DFT results

Task: estimate the r2SCAN+rVV10 result for the reaction Si-H* + Ta(NtBu)(NEt2)3 → Si-Ta(NtBu)(NEt2)2* + HNEt2 (ligand exchange on a hydrogen-ended surface) on H-saturated Si(100)-2×1 (two H per dimer, one on each Si) (1.18 nm² supercell).
Answer: ΔZPE_ads (pre-reaction state) -0.01 eV and zero-point vibrational energy (ZPVE) correction to the energy of reaction, from separated reactants to separated products 0.10 eV

Task: estimate the r2SCAN+rVV10 result for the reaction O-V(NEtMe)3* + H2O → O-V(NEtMe)2(OH)* + HNEtMe (co-reactant's ligand exchange; following O-H* + V(NEtMe)4 → O-V(NEtMe)3* + HNEtMe; the grafted V is bonded to one O of the surface) on α-cristobalite SiO2(101) with 4.9 single silanols per nm² (1.63 nm² cell).
Answer: zero-point vibrational contribution to ΔE_ads in the pre-reaction state 0.13 eV and zero-point correction to ΔE_rxn, from the separated reactants to the separated products 0.13 eV

Task: estimate the r2SCAN+rVV10 result for the etch step *GeF3 + HF(g) → *GeF3-F + H (on 1 O) (HF splitting its H-F bond; once the site has reacted with 3 HF) on clean rutile GeO2(110) surface (1.07 nm² surface cell) (remark: sensitive to the slab's thickness).
Answer: vibrational zero-point correction to ΔE_ads of the unreacted molecule 0.08 eV and zero-point vibrational energy (ZPVE) contribution to the reaction energy from isolated reactants to product 0.13 eV

Task: estimate the r2SCAN+rVV10 result for the reaction Mg(C5H5)2(g) → MgC5H5* + C5H5* (dissociative adsorption; MgC5H5 goes to the Al atom and C5H5 to the N atom) at two top atoms that face each other across a trough (bare Al and bare N) on bare AlN(10-10) surface (1.23 nm² surface cell).
Answer: zero-point vibrational contribution to ΔE_ads in the pre-reaction state -0.01 eV

Task: estimate the r2SCAN+rVV10 result for the reaction Sb(CH3)3(g) → Sb(CH3)2* + CH3* (dissociative adsorption; Sb(CH3)2 goes to the P atom and CH3 to the In atom) at two bonded surface atoms (bare In and bare P) on (2×2) reconstruction of clean InP(111)A (1.80 nm² surface cell).
Answer: zero-point vibrational contribution to ΔE_ads in the pre-reaction state 0.04 eV and zero-point correction to ΔE_rxn, from the separated reactants to the product 0.02 eV

Q: What does r2SCAN+rVV10 give for the reaction O-H* + BH3 → O-BH2* + H2 (first ligand exchange) on hydroxylated m-HfO2(-111) with 2.3 terminal and 2.3 bridging OH per nm² (1.31 nm² supercell)?
A: The ΔZPE_ads (pre-reaction state) is 0.16 eV.

Task: estimate the r2SCAN+rVV10 result for the ligand transfer F* + TiCl4 → Cl* + TiFCl3, which hands Cl to a top Al atom (originally bonded to 2 O and 2 F; already with 1 Cl in place of as many F) on fluorinated α-Al2O3(0001), θ(F) = 10.2 nm⁻² (1.37 nm² surface cell) (remark: the starting surface has a lower form).
Answer: change in zero-point energy on adsorption, before reaction 0.03 eV and change in zero-point energy from the separated reactants to the separated products 0.00 eV